DFT results

We ran r2SCAN+rVV10 on Bi2CuO4 [C2/c] and found that its formation energy from the elements is -1.17 eV atom⁻¹.
We ran r2SCAN on monoclinic CuTi2O5 [C2/m] and found that its formation energy from the elements is -2.50 eV atom⁻¹.
When monoclinic magnesium metaborate [C2/c] is calculated with r2SCAN, the formation energy from the elements is -2.69 eV atom⁻¹.
When LiCuFeF6 [P42nm] is calculated with PBEsol, the formation energy from the elements is -2.09 eV atom⁻¹.
When rhombohedral Cs3TlF6 [R-3c] is calculated with PBEsol, the formation energy from the elements is -2.45 eV atom⁻¹.
When monoclinic CuTe2I [P2_1/c] is calculated with r2SCAN+rVV10, the formation energy from the elements is -0.14 eV atom⁻¹.
When tetragonal RhPdAg2Cd4 [P4/mmm] is calculated with r2SCAN+rVV10, the formation energy from the elements is -0.20 eV atom⁻¹.
We ran r2SCAN+U on monoclinic Co2FeCl7 [C2/m] and found that its formation energy from the elements is -1.05 eV atom⁻¹.